When Na4EuSi2Po6 (space group C2) is calculated with r2SCAN+U, the ΘCW is -0.34 K.
When tetragonal intermetallic La5Zn4In (space group P4/mmm) is calculated with r2SCAN meta-GGA, the ΘCW is 28 K.